Calculated properties

formula  space group  case  method  result
SrO2  Cmcm  on the lattice of CaO2  GGA-PBEsol  calculated bandgap 2.71 eV
cubic Mo6PtSn  Pm-3  -  optB88-vdW  formation enthalpy 0.02 eV per atom